Computed values

| Compound | Symmetry | Functional | Remark | Result |
|---|---|---|---|---|
| C18H12F3NO3 | P-1 | r2SCAN+rVV10 | - | occupation n_2p per C atom 2.6; DOS-weighted average of E − E$_{VBM}$ over occupied C 2p states -4.69 eV; occupation n_1s per H atom 0.7; DOS-weighted average of E − E$_{VBM}$ over occupied H 1s states -5.29 eV; occupation n_2p per O atom 4.5; DOS-weighted average of E − E$_{VBM}$ over occupied O 2p states -3.91 eV |
| FePdAgAu | P4mm | r2SCAN | - | plasma frequency ω$_p$ 6.07 eV; Fermi velocity v$_F$ (rms) 6.31 ×10⁵ m/s; ρλ 11.0 ×10⁻¹⁶ Ω m²; lowest plasma frequency ω$_p$ 5.98 eV; plasma frequency along the direction where it is highest 6.11 eV; resistivity scaling figure of merit ρλ for the best axis 10.1 ×10⁻¹⁶ Ω m² |
| α-VO(TeO$_3$) | - | r2SCAN+U | - | linear pressure coefficient of E$_g$ -36.1 meV/GPa; calculated dE_g/d ln V 2.65 eV; calculated logarithmic volume derivative of the minimum direct bandgap 2.26 eV; fractional change in magnetic moment per fractional change in volume 0.25; bulk modulus −V(∂P/∂V) 73.3 GPa |
| thallium plutonium sulfide TlPuS$_2$ | R-3m, No. 166 | HSE06 | - | calculated energy gap 1.99 eV |
| intermetallic TiPtCu$_4$ | F-43m, No. 216 | r2SCAN | - | formation energy -0.30 eV per atom |
| intermetallic ScIrPdGa | I-4m2, No. 119 | r2SCAN | - | mean Bader charge on scandium atoms 1.61 e; mean Bader charge on iridium atoms -1.34 e; mean Bader charge on palladium atoms -0.67 e; mean Bader charge on gallium atoms 0.40 e |
| C$_{17}$H$_{10}$F$_5$FeNO | P2$_1$, No. 4 | r2SCAN+rVV10 | - | formation energy -0.28 eV per atom |
| Mg$_5$I$_2$O$_{12}$ | P1, No. 1 | r2SCAN + SOC | - | spin-splitting energy ΔE (VB) 2 meV; spin-orbit-induced spin splitting in the conduction band 0.00 meV |
| LaFe12B6 | R-3m | r2SCAN | - | cell volume per atom 10.7 Å3/atom |
| platinum arsenide Pt$_3$As$_2$ | Ibam, No. 72 | r2SCAN | - | 5d-projected local density of states at the Fermi level per eV per platinum atom 0.23; 4s-projected local density of states at the Fermi level per eV per arsenic atom 0.034; 4p-projected local density of states at the Fermi level per eV per arsenic atom 0.22 |
| rubidium bismuth oxide RbBiO$_2$ | C2/c, No. 15 | r2SCAN + SOC | - | spin-splitting energy ΔE (VB) 0.00 meV; valence-band spin-splitting strength α$_v$ 0.00 eV Å; spin-orbit-induced spin splitting in the conduction band 0.00 meV; conduction-band spin-splitting coefficient α 0.00 eV Å |
| BaPtZn2Ge | I4mm | r2SCAN | - | reflectivity at 450 nm 58 %; reflectivity at 550 nm 62 %; reflectivity at 633 nm 57 %; reflectivity at 650 nm 56 % |
| NaTlSiO4 | Pnma | r2SCAN shifted to the HSE06 gap | - | n$_∞$ 1.85; high-frequency relative permittivity 3.43; refractive index at 589 nm 1.90; zero-frequency electronic birefringence Δn(0) 0.068; 589 nm birefringence 0.089; ν$_d$ 21 |
| potassium praseodymium actinium selenide K$_3$Pr$_2$AcSe$_6$ | C2/m, No. 12 | HSE06 | 4f levels left out | calculated direct band gap 3.15 eV; calculated band gap in the presence of spin-orbit coupling 2.70 eV; calculated smallest same-k valence-to-conduction gap with SOC 3.09 eV |
| AgCu$_2$GeF$_8$ | P-1, No. 2 | r2SCAN | - | formation energy -1.94 eV per atom |
| C3H7MnNO6 | Pna21 | r2SCAN+U+rVV10 | - | largest magnetic moment from the spin density integrated over an atomic sphere 4.28 μ_B; average spin splitting within 1 eV below the valence band maximum 0.002 eV; splitting between spin-up and spin-down bands averaged over the bottom 1 eV of empty states 0.011 eV; stabilization energy of the best altermagnetic state over the best competing magnetic state 0.0 meV per magnetic atom |
| intermetallic Ti$_4$VMn$_5$ | P4/mmm, No. 123 | r2SCAN | - | interband imaginary permittivity ε″ at 3 eV 20; interband imaginary permittivity ε″ at 5 eV 11 |
| intermetallic TiW$_2$ | Fmmm, No. 69 | r2SCAN | - | main component V$_{zz}$ of the EFG tensor at Ti 3.17 ×10²¹ V/m²; electric field gradient asymmetry η at the titanium nucleus 0.64; absolute value of eQV_zz/h at the titanium nucleus 18.9 MHz; highest nuclear quadrupole resonance frequency of titanium 3.88 MHz; main component V$_{zz}$ of the EFG tensor at W -5.09 ×10²¹ V/m²; electric field gradient asymmetry η at the tungsten nucleus 0.40 |
| W3Mo5 | Amm2 | r2SCAN | - | Mo–Mo nearest-neighbor distance 2.73 Å; d$_{NN}$(W–Mo) 2.73 Å |
| copper zinc antimonide CuZnSb$_2$ | P-3m1, No. 164 | r2SCAN | - | interband imaginary permittivity ε″ at 3 eV 12; interband imaginary permittivity ε″ at 5 eV 5.8 |
| intermetallic Zr$_5$Ir$_2$In$_4$ | Pbam, No. 55 | r2SCAN | - | cell volume per atom 20.7 Å3/atom |
| NiAu$_2$(CN)$_8$·8H$_2$O | P-1, No. 2 | r2SCAN+rVV10 | - | E$_{VBM}$ − E$_{VBM}$(opposite spin) 0.21 eV; width of the fully spin-polarized energy window above the CBM 0.12 eV |
| copper platinum oxide Cu$_4$PtO$_5$ | P2/m, No. 10 | r2SCAN | - | d$_{NN}$(Cu–O) 1.93 Å; d$_{NN}$(Pt–O) 2.01 Å |
| BaPt2Ge2 | I4/mmm | r2SCAN | - | d$_{NN}$(Pt–Ge) 2.53 Å; d$_{NN}$(Ba–Ge) 3.45 Å |
| intermetallic HoAuIn | P-62m, No. 189 | r2SCAN | - | elastic modulus c$_{11}$ 161 GPa; elastic modulus c$_{12}$ 57.5 GPa; elastic modulus c$_{13}$ 85.4 GPa; elastic modulus c$_{33}$ 101 GPa; elastic modulus c$_{44}$ 65.1 GPa |
| BaNi2Zn | R-3m | r2SCAN | - | cell volume per atom 20.6 Å3/atom |
| silver gold fluoride Ag$_2$Au$_3$F$_6$ | R-3c, No. 167 | r2SCAN | - | formation energy -1.00 eV per atom |
| intermetallic Sc$_4$AgAu$_3$ | R-3m, No. 166 | r2SCAN | - | average Bader volume of Sc 11.2 Å³; average Bader volume of Ag 24.2 Å³; average Bader volume of Au 28.9 Å³ |
| intermetallic MgPt$_{15}$Zn$_4$ | P4/mmm, No. 123 | r2SCAN | - | d$_{NN}$(Pt–Zn) 2.74 Å; Pt–Pt nearest-neighbor distance 2.75 Å; d$_{NN}$(Mg–Pt) 2.76 Å |
| Ba2Zn2As2O | P63/mmc | r2SCAN shifted to the HSE06 gap | - | calculated blueshift of the absorption onset from the bandgap 0.03 eV; photon energy hν at the 10 per micron onset of direct absorption 2.18 eV; 589 nm absorption coefficient due to k-conserving transitions 8.7 per μm; ideal solar cell efficiency for a 0.5 μm thick absorber with direct absorption only 31.7 % |
| thallium strontium vanadium sulfide TlSrVS$_4$ | P2$_1$/m, No. 11 | r2SCAN+rVV10 | - | DOS-weighted average of E − E$_{VBM}$ over occupied S 3p states -1.82 eV |
| strontium neptunium nitride Sr$_5$NpN$_5$ | C2, No. 5 | r2SCAN | - | size of the spin moment per neptunium atom with spin-orbit interaction included 1.12 μ_B |